crystal	system	theory	remark	result
single interstitial K atom in a-Ti₄₂C₁₇N₄₁	relaxed from the largest voids, mean over sites	r²SCAN	this method missed its lab check; a learned potential made the glass; single hops understate the barrier to diffusion	minimum single-hop barrier 1.07 eV; E_sol at the saddle point of the easiest hop, referenced to bulk K 2.04 eV
Si-Si bond cleavage by aqueous HF in the SiH(GeH₃)(SiH₃)-SiH₃ cluster model of SiGe	3 further explicit waters, etchant at 1 mol/L, associative path	ωB97M-V/C-PCM//B3LYP-D4	this method missed its lab check	ΔG‡(25 °C, largest rise from reactants or any earlier minimum) 130.5 kJ mol⁻¹; log10 of the per-bond transition state theory rate in s⁻¹ at 25 °C in 1 M etchant -10.1
c-CH₂CH₂CH₂CHCH/Mo(321)	-	RPBE//rev-vdW-DF2	the same calculation in rev-vdW-DF2 missed its lab check	binding energy to the surface (negative if bound) -0.84 eV; energy of formation from CH₄(g) and H₂(g) 4.53 eV
silicon dangling bond back-bonded to one silicon and two germanium atoms near the interface of HfO₂/SiO₂ on Si₀.₇₅Ge₀.₂₅(001) biaxially strained to match silicon	0.6 Å into the Si0.75Ge0.25 from interface 4, the lower (001) face of Si0.75Ge0.25 against SiO2, total charge 0, reaction: Si• + HF → Si-F + H	HSE06	one path at one site in one model; the released atom ends up bonded, not free; not checked against measurements	energy change of the reaction (products minus reactants) 0.02 eV